| Crystal | Space group | System | Method | Lowest optical phonon at the zone centre (negative if imaginary) [cm⁻¹] |
|---|---|---|---|---|
| monoclinic Mg8SeSTe6 | Pm | +2% uniaxial strain along [010] | HISS | 46.00 |
| monoclinic zinc hafnium oxide Zn2HfO4 | C2/m | - | HSE06 hybrid DFT | 83.32 |